Simulation summary

Hf4NiAs (P4/mcc); PBEsol; D(E) averaged from about 0.4 eV below to about 0.4 eV above EF: 0.845 states/eV per atom; Hill-averaged shear modulus GH: 59.47 GPa; Young's modulus (Voigt–Reuss–Hill average): 156.6 GPa; C11: 232.1 GPa; C12: 115.3 GPa; C13: 93.25 GPa
BiFeTi₃Sc₃Sb (P6̄); PBEsol; D(E) averaged from about 0.4 eV below to about 0.4 eV above EF: 1.098 states/eV per atom; degree of spin polarisation around EF: 4.54 %; maximum local spin moment: 0.904 Bohr magnetons